Computed values

formula	symmetry	case	functional	result	experiment
bcc In	-	-	PBE	bulk elastic modulus 32 GPa	In (I4/mmm): bulk modulus = 41.1 GPa (300 K)
perovskite ZnKF3	Pm-3m, no. 221	uniaxially strained by -1% along [001]	rSCAN	CBM effective mass 0.46 m_e	-